| Compound | Space group | Case | Method | Result |
|---|---|---|---|---|
| LaZnSi | P-6m2, No. 187 | (0001) plane strained biaxially by +1% | r2SCAN-L | density of states within about 0.2 eV of the Fermi level 0.701 states/eV per atom; mean Fermi velocity 3.222 10⁵ m/s; energy relative to the unstrained cell 2.054 meV/atom; mean in-plane stress, positive in tension 1.853 GPa |
| TaWMo2N4 | Pmm2, No. 25 | - | PBEsol | density of states within about 0.2 eV of the Fermi level 0.469 states/eV per atom; shear modulus (Hill average) 202.7 GPa; Young's modulus (Hill average) 515.7 GPa; Poisson's ratio (Hill average) 0.272; longitudinal speed of sound in a polycrystal 7.180 km/s; transverse speed of sound in a polycrystal 4.017 km/s |
| BaInGe | C2/m, No. 12 | - | r²SCAN | density of states within about 0.2 eV of the Fermi level 0.126 states/eV per atom |
| HfSn2Te6 | P-3m1 | +1% biaxial strain in the (0001) plane | BEEF-vdW | density of states within about 0.2 eV of the Fermi level 0.371 states/eV per atom; energy relative to the unstrained cell 1.479 meV/atom; mean in-plane stress, positive in tension 0.688 GPa |